PBEsol gives neutral Se_i in Sn5Se4 in P21/c, no. 14 (36 atoms per supercell) a calculated ε(lowest unoccupied) − ε(highest occupied) of 0.000 eV.

PET-OMat-S (machine-learned potential) predicts that neutral V_Nb (next to 3 Al, 6 Co, 6 Mn and 1 Nb) in Nb3Mn5Co3Al in P3m1, no. 156 (pure-element reservoirs, 36-atom supercell) has a formation energy E_f of 3.30 eV.

PBEsol gives NiCu3 in P4/mmm, no. 123 an average volume per atom of 11.0 Å³ per atom.

OFR2 predicts that Cs_Ba in Ba2HfTaO6 in Fm-3m, no. 225 (1 in every 8 substituted) (remark: doubtful: it includes the strain energy of another functional's geometry) has a substitution energy of 1.43 eV.

HSE06 gives the (110) surface of Ca2PdAu in Fm-3m (12.5 Å film) an electron work function of 2.81 eV.

r2SCAN gives neutral Sn_Cu in Pd2CuSn in P4/mmm, no. 123 (32 atoms per supercell) a DOS within ~0.4 eV of EF of 0.474 states/eV per atom.

SCAN+rVV10 gives a (11-20)-oriented surface of CoNi2InSb in P-6m2, no. 187 (film thickness 4.1 Å) a DOS within ~0.2 eV of EF of 0.990 states/eV per atom.

EAM (force field) gives a (110)-oriented surface of Co2NiCu2 in I4mm, no. 107 (film thickness 5.2 Å) a surface formation energy of 1.81 J m⁻².

r2SCAN predicts that Zr5Si3N in P63/mcm, no. 193 has a DOS within ~0.4 eV of EF of 0.410 states/eV per atom.

r2SCAN predicts that La4N2O3 in C2/m, no. 12 has a formation energy from the elements of -2.70 eV atom⁻¹.

PBEsol predicts that a (101)-oriented surface of WFe5Al4 in P4/mmm, no. 123 (film thickness 5.6 Å) has a surface formation energy of 2.79 J m⁻².

HISS gives the (010) surface of InGaS2 in P21/m (11.0 Å film) (remark: doubtful: it includes the strain energy of another functional's geometry) a surface formation energy of 0.26 J m⁻².

PBEsol+DMFT predicts that neutral Mn_i in manganese(II) tungstate in Cmcm, no. 63 (36 atoms per supercell) (remark: not the ground state) has a largest persistent d-electron local moment in the paramagnet of 4.838 μB and a maximum instantaneous local moment of a d shell of 4.855 μB.

PBEsol+DMFT predicts that a neutral Fe vacancy in Cu2FeSnS4 in P-42m (32-atom cell) has a largest persistent d-electron local moment in the paramagnet of 3.087 μB and a maximum instantaneous local moment of a d shell of 3.196 μB.

r2SCAN+SOC gives RuPt4Cu2Al in P4/mmm, no. 123 a DOS within ~0.4 eV of EF of 0.855 states/eV per atom.

LDA gives SrYO in P-1, no. 2 a DOS within ~0.4 eV of EF of 0.752 states/eV per atom.

WC gives a (100)-oriented surface of Au2Pd3Sn2 in C2/m, no. 12 (film thickness 9.0 Å) a DOS within ~0.2 eV of EF of 0.421 states/eV per atom.

PBEsol gives a (11-20)-oriented surface of indium gallium zinc oxide in R3m, no. 160 (film thickness 8.3 Å) a surface formation energy of 1.12 J m⁻².

MS-PBEl predicts that Pt2SnSb3 in Pm, no. 6 has a DOS within ~0.4 eV of EF of 0.261 states/eV per atom.

r2SCAN predicts that a (100)-oriented surface of Ba3Pd2Ga2 in Immm, no. 71 (film thickness 8.7 Å) has a DOS within ~0.2 eV of EF of 0.730 states/eV per atom.

rVV10 predicts that Zr2SnPt3Se6Te6 in Cm, no. 8 has a DOS within ~0.4 eV of EF of 0.302 states/eV per atom and an excess enthalpy over a mechanical mixture of P3m1 ZrPt2Se3Te3 and P3m1 ZrSn2Se3Te3 of -18.48 meV/atom.

PBEsol0 gives CdInGaSiAs4 in I-4 an excess enthalpy over a mechanical mixture of I-42m CdIn2SiAs4 and I-42m CdGa2SiAs4 of -1.679 meV/atom.

r2SCAN predicts that Gd_Bi in Bi2Si3O9 in P63/m, no. 176 (1 in every 4 substituted) (remark: doubtful: it includes the strain energy of another functional's geometry) has a substitution energy of -5.88 eV.

SOGGA11 predicts that neutral Sc_Ir (site 1 of 2) in Sc5Ir4Ga in P4/mmm, no. 123 (pure-element reservoirs, 40-atom supercell) (remark: doubtful: it includes the strain energy of another functional's geometry) has a formation energy E_f of 2.96 eV.

PBEsol gives a (110)-oriented film of HfTi2Se (film thickness ~10 Å, plane indexed on the ordered lattice) an electron work function of 3.38 eV.

HSE06 predicts that a (010)-oriented surface of Ca2AuGe2 in C2/m, no. 12 (film thickness 8.9 Å) has an electron work function of 3.36 eV.

r2SCAN+SOC gives a (001)-oriented surface of YRu4Sn6 in I-42m, no. 121 (film thickness 14.7 Å) (remark: doubtful: it includes the strain energy of another functional's geometry) a surface formation energy of 1.53 J m⁻².

r2SCAN+D3(BJ) gives Ta_Ti in TiSnSe4 in P-3m1, no. 164 (1 in every 6 substituted) a substitution energy of 1.16 eV.

DSH predicts that ScZnCrO4 in Imma, no. 74 has a calculated largest Eg near the Fermi energy of 6.296 eV, a calculated ε(lowest unoccupied) − ε(highest occupied) of 6.296 eV and a maximum spin magnetic moment on a single atom of 2.669 μB.

r2SCAN gives Fe2Al3Si in Fd-3m, no. 227 a DOS within ~0.4 eV of EF of 0.533 states/eV per atom.

LDA gives a (100)-oriented surface of BaRh2GaAs in I4mm, no. 107 (film thickness 4.2 Å) (remark: doubtful: it includes the strain energy of another functional's geometry) a surface formation energy of 1.39 J m⁻².

HSE06 predicts that Ti6AlPb in P-3m1 has a calculated band gap Eg of 0.00 eV.